Compound & Symmetry & System & Theory & Calculated direct gap E_g,dir [eV] \\
\hline
K2MgP2Sr & P-4m2 & on the lattice of K2CaMgP2 & TASK & 3.398 \\